First-principles data

compound	space group	case	functional	remark	result
Pt5GaP	No. 123	-3% uniaxial strain along [110]	SevenNet-l3i5 (machine-learned potential)	without LO-TO splitting	highest phonon wavenumber at q = 0 (without LO–TO splitting) 330 cm⁻¹
Sr2Ag3In	No. 8	at 3 GPa	r2SCAN	-	mean density of states in a window of roughly ±0.2 eV centred on EF 0.554 states/eV per atom
SrSc2In3	No. 123	-	r²SCAN+SOC	-	mean density of states in a window of roughly ±0.2 eV centred on EF 0.669 states/eV per atom
In2Al5Sb4As3	R3m	-	MACE-MPA-0 (machine-learned potential)	-	Hill-averaged shear modulus GH 23.73 GPa; VRH Young's modulus 61.88 GPa; elastic stiffness c11 89.88 GPa; elastic stiffness c12 36.17 GPa; elastic stiffness c13 31.50 GPa; elastic stiffness c33 95.95 GPa
Pt3Cd	No. 221	+0.8% biaxial strain in the (001) plane	PBEsol	-	min. optical phonon freq. at Γ (imag. as negative) 110.0 cm⁻¹
RhCu3	I4/mmm	-	HSE12s	-	mean density of states in a window of roughly ±0.2 eV centred on EF 0.211 states/eV per atom; average electron speed at the Fermi level 3.663 10⁵ m/s
Mo2Si3C5	No. 160	-1.5% uniaxial strain along [0001], other dimensions held	r2SCAN	-	min. optical phonon freq. at Γ (imag. as negative) 77.81 cm⁻¹
InGe2Te3	P-3m1	on the lattice of InSn2Te3	r2SCAN	-	calculated band gap 0.00 eV